{"formula": "Ag3AsO3", "sg": "R3c", "case": "-1% (0001) biaxial strain", "xc": "SevenNet-0 (machine-learned potential)", "E_strained − E_unstrained [meV atom⁻¹]": 0.742, "⟨σ_∥⟩ (tension positive) [GPa]": -0.831}
{"formula": "SrCaTi2O6", "sg": "I-42m", "case": "-3.6% biaxial strain in the (001) plane", "xc": "rigid-ion Morse (force field)", "E_strained − E_unstrained [meV atom⁻¹]": 26.40, "⟨σ_∥⟩ (tension positive) [GPa]": -10.51}
{"formula": "NaAuC2N2", "sg": "R-3", "case": "-0.5% (0001) biaxial strain", "xc": "r2SCAN meta-GGA", "E_strained − E_unstrained [meV atom⁻¹]": 0.191, "⟨σ_∥⟩ (tension positive) [GPa]": -0.183}
{"formula": "CuTe2I", "sg": "P21/c", "case": "+6.75% shear strain between [001] and [010]", "xc": "PET-OMat-S+D3(BJ) (machine-learned potential)", "remark": "doubtful: it relaxed to a cell whose proportions differ from the given one's by over 8%", "E_strained − E_unstrained [meV atom⁻¹]": 6.988, "stress in shear [GPa]": 1.137}